[r²SCAN] Cd2Ca3O5 in C2/m: energy above hull = 0.0 meV/atom, cohesive energy = 4.71 eV/atom, density = 5.26 g/cm³